Calculated properties

Calculations on glide on (0001) with slip vector 1/3[1-100] in SiC in P6_3mc, No. 186 (polytype 6H, slip plane belonging to the glide set) with LDA on r2SCAN geometries (remark: not checked against measurements) yield an unstable SFE with out-of-plane relaxation only of 3066 mJ/m² and a generalised stacking fault energy at complete slip, with relaxation restricted to the normal direction of 3.0 mJ/m².

With r2SCAN, we obtain for glide on (110) with slip vector 1/2[1-11] in RuGa in Pm-3m, No. 221 (remark: not checked against measurements; a lower, probably false magnetic state was set aside; this method probably overstates the magnetism) a γus (normal and lateral relaxation) of 672 mJ/m² and a u_max/u_slip on the γ-line, relaxed both normal to the plane and sideways of 0.4.

Calculations on glide on (0001) with slip vector 1/3[1-100] in InN in P6_3mc, No. 186 (glide set, hole-doped to 2×10²⁰ h⁺/cm³) with r2SCAN (remark: not checked against measurements) yield an unstable SFE with out-of-plane relaxation only of 1430 mJ/m², a normalised shear displacement at the peak of the γ-line, out-of-plane relaxation only of 0.5, a τ_max (relaxed only along the normal) of 22.28 GPa and a generalised stacking fault energy at complete slip, with relaxation restricted to the normal direction of 82.9 mJ/m².

Calculations on slip by 1/6[11-2] on (111) in InAs in F-43m (in the glide set, under 3% compressive strain along the plane's normal, counting the work against that constant stress) with r2SCAN (remark: not checked against measurements) yield an unstable SFE with out-of-plane relaxation only of 1151 mJ/m², a normalised shear displacement at the peak of the γ-line, out-of-plane relaxation only of 0.5, a τ_max (relaxed only along the normal) of 14.95 GPa and a generalised stacking fault energy at complete slip, with relaxation restricted to the normal direction of 42.0 mJ/m².

Calculations on glide on (111) with slip vector 1/2[1-10] in InP in F-43m, No. 216 (shuffle set, 3% compressive strain normal to the slip plane, including work against the constant normal stress) with PBEsol on r2SCAN geometries (remark: not checked against measurements) yield a γus (normal and lateral relaxation) of 717 mJ/m².

Calculations on slip by [001] on (110) in CoAl in Pm-3m (under 2% tensile biaxial strain in the plane) with PBEsol on r2SCAN geometries (remark: not checked against measurements) yield an unstable SFE with out-of-plane relaxation only of 1953 mJ/m².

Calculations on slip by 1/3[11-20] on (0001) in Ti2AlN in P63/mmc (between atomic planes 2.24 Å apart) with LDA on r2SCAN geometries (remark: not checked against measurements) yield a γus (normal and lateral relaxation) of 919 mJ/m².

Calculations on glide on (110) with slip vector 1/2[1-10] in MgO in Fm-3m, No. 225 (ε∥ = −2% (biaxial, in-plane, tension positive)) with HSE06 on r2SCAN geometries (remark: not checked against measurements) yield an unstable SFE with out-of-plane relaxation only of 1219 mJ/m².

Calculations on slip by 1/6[11-2] on (111) in BAs in F-43m (in the glide set, with 2×10²⁰ free holes per cm³) with PBEsol on r2SCAN geometries (remark: not checked against measurements) yield an unstable SFE with out-of-plane relaxation only of 2303 mJ/m² and a generalised stacking fault energy at complete slip, with relaxation restricted to the normal direction of 28.1 mJ/m².

With r2SCAN, we obtain for glide by [001] on the (100) slip plane of CuZn in Pm-3m, No. 221 (remark: not checked against measurements) an unstable SFE with out-of-plane relaxation only of 1145 mJ/m², a normalised shear displacement at the peak of the γ-line, out-of-plane relaxation only of 0.5 and a τ_max (relaxed only along the normal) of 12.87 GPa.

With RPBE on r2SCAN geometries, we obtain for glide on (0001) with slip vector 1/3[11-20] in MoC in P-6m2, No. 187 (remark: not checked against measurements) a γus (normal and lateral relaxation) of 2034 mJ/m².

Calculations on glide on (111) with slip vector 1/2[1-10] in Al3Sc in Pm-3m, No. 221 (interplanar spacing at the slip plane 2.29 Å, 3% compressive strain normal to the slip plane, work against the constant normal stress included) with r2SCAN (remark: not checked against measurements) yield an unstable SFE with out-of-plane relaxation only of 1273 mJ/m², a normalised shear displacement at the peak of the γ-line, out-of-plane relaxation only of 0.6, a τ_max (relaxed only along the normal) of 12.30 GPa and a generalised stacking fault energy at complete slip, with relaxation restricted to the normal direction of 728 mJ/m².